Calculated properties

ordered Cs0.5Rb0.5InO (space group Cm)
functional: r²SCAN
remark: without LO-TO splitting
ω_max(Γ): 402 1/cm

lithium orthoniobate (space group I4/mmm), at 1.5 gigapascals
functional: GGA-PBEsol
remark: without LO-TO splitting
ω_max(Γ): 687 1/cm

HfNiGe (space group Pnma)
functional: r²SCAN
remark: without LO-TO splitting
ω_max(Γ): 276 1/cm

magnesium metaborate (space group C2/c)
functional: GGA-PBEsol
remark: without LO-TO splitting
ω_max(Γ): 1131 1/cm

RuCuP (space group F-43m)
functional: GGA-PBEsol
remark: without LO-TO splitting
ω_max(Γ): 369 1/cm

ordered Ba0.25Sr0.75S (space group P4/mmm)
functional: SevenNet-l3i5 (machine-learned potential)
remark: without LO-TO splitting
ω_max(Γ): 232 1/cm

L12 Pt3Ni, +6.75% [110]/[001] shear strain
functional: MEAM (force field)
remark: without LO-TO splitting
ω_max(Γ): 226 1/cm

B3GaSb4 (space group P3m1)
functional: r²SCAN
remark: without LO-TO splitting
ω_max(Γ): 587 1/cm